Crystal & Space group & System & Method & Result & measured \\
\hline
WTc$_2$Si & Fm-3m & - & r2SCAN meta-GGA & ΔE$_f$ -0.3 eV per atom & - \\
Ce3OsSi & Fmmm & (011) surface & r2SCAN meta-GGA & electron work function 2.6 eV & - \\
Mn$_4$Co$_3$ & R-3 & (01-12) surface & r2SCAN meta-GGA & electron work function 4.0 eV & - \\
MgTiVO$_4$ & Imma & start: HSE06 & spin-polarised G₀W₀@HSE06 & HSE06+G0W0 offset of the lowest empty d level above the conduction band minimum 0.00 eV & - \\
niobium indium carbide MAX phase & P6$_3$/mmc & - & r2SCAN meta-GGA & bulk modulus 169 GPa & - \\
ZrMoN & P4/nmm & - & r2SCAN+DMFT at 600 K & spectral weight on magnetic ions normalised to the total at the poorer edge of the DMFT energy gap, assigned 0 if there is no gap or a broad band sets it 0.00 % & - \\
Fe$_{21}$O$_{23}$ & P1 & - & r2SCAN+U & ΔE$_f$ -1.5 eV per atom & - \\
Ca$_3$Ga$_5$ & Cmcm & - & r2SCAN, quasi-harmonic to first order & mean linear thermal expansion coefficient at room temperature from r2SCAN 17.2 ppm/K; Grüneisen γ (300 K, r²SCAN) 1.47; α$_V$ B$_T$ (300 K, r²SCAN) 2.64 MPa/K; r2SCAN a-axis CTE at room temperature 14.9 ppm/K; linear thermal expansion coefficient along the b axis at room temperature (r2SCAN) 19.5 ppm/K; axial thermal expansivity (1/c)(dc/dT) at room temperature from the r2SCAN meta-GGA 17.1 ppm/K & - \\
NbRhSn & F-43m & - & the relaxation of a second structure type (r2SCAN) & E$_g$(ZrBeSi-type) − E$_g$(original phase) at the DFT level -0.88 eV; relative volume change on going to the ZrBeSi-type phase -11.8 % & - \\
Sr$_5$Ti$_5$O$_{13}$ & P-1 & - & r2SCAN meta-GGA & atomic volume 13 Å3/atom & - \\
Sr$_3$SnS$_4$ & Cmmm & - & r2SCAN+rVV10 & calculated energy band gap 2.2 eV & - \\
defect chalcopyrite zinc gallium selenide & - & - & r2SCAN meta-GGA & crystallographic density D$_x$ 5.10 g/cm3; formation energy with respect to competing phases -26 meV/atom; cohesion energy 3.24 eV per atom & density = 5.21 g/cm³ (defect chalcopyrite, structure type marked uncertain) \\
BaBi$_6$V$_4$O$_{20}$ & P-1 & - & HSE06 hybrid DFT & atomic volume 16 Å3/atom & - \\
Mg$_4$TeS$_3$ & Pm-3m & - & the RPA on formation and cohesion (on r2SCAN's orbitals) & atomisation energy per atom within the random phase approximation (RPA) 3.44 eV per atom; energy of formation from the elements within the RPA -1.45 eV per atom & - \\
Ti$_5$VC$_6$ & C2/m & - & r2SCAN meta-GGA & magnetic moment 0.0 Bohr magnetons per atom & - \\
Cs2VP4O13 & I4mm & - & r2SCAN+DMFT on the frontier bands at 600 K & instantaneous local moment √⟨m_z²⟩ from DMFT for the frontier bands 1 Bohr magnetons & - \\
Fe$_3$Co$_4$Ga & P4/mmm & - & r2SCAN meta-GGA & ΔE$_f$ -0.2 eV per atom & - \\
Sc$_2$Ni$_2$Sn & Cmmm & (111) surface, spin-paired calculation & r2SCAN meta-GGA & electron work function 4.0 eV & - \\
Li$_4$ScF$_7$ & F-43m & ion: Li, by: vacancy, directions: 1 & r2SCAN (on a learned potential's structures, which DFT didn't relax again where its forces were small, with any size correction from that potential's own relaxations) & activation energy for lithium migration by the vacancy mechanism along the most favourable path 0.64 eV & - \\
ZrOS & P213 & - & r2SCAN meta-GGA & crystallographic density D$_x$ 4.94 g/cm3; formation energy with respect to competing phases -30 meV/atom; cohesion energy 6.63 eV per atom & density = 4.87 g/cm³ (cubic) \\
Al$_2$Te$_2$Se & Imm2 & - & diffusion Monte Carlo on cohesion (with LDA's fixed nodes) & atomisation energy per atom calculated with diffusion QMC 3.64 eV per atom & - \\
As2TeS2 & C2/m & scheme: MBD, parts: chains & the tool for HSE06 with many-body dispersion & interchain E$_b$ (HSE06, no vdW) 11 meV/Å & - \\
Cr$_2$(PO$_4$)(P$_2$O$_7$) & C2/c & - & r2SCANh & atomic volume 12 Å3/atom & - \\
Ba$_3$FeSbO$_7$ & Cmcm & double counting: following, bands: pbesol, kelvin: 600 & PBEsol+DMFT at 600 K & spectral weight on magnetic ions normalised to the total at the poorer edge of the DMFT energy gap, assigned 0 if there is no gap or a broad band sets it 23 % & - \\